Simulation summary

Calculations on a selenium substitutional on oxygen in alpha-niobium(IV) oxide (on the 16f site with 3 Nb neighbours at a mean 2.04 Å) with HSE06 (remark: this charge state isn't settled) yield a minimum Se–Nb interatomic distance in charge state +2 of 2.40 Å, a distance of the Se atom from the lattice site, charge +2 of 0.12 Å, a minimum Se–Nb interatomic distance in charge state 0 of 2.41 Å and a distance of the Se atom from the lattice site, charge 0 of 0.12 Å.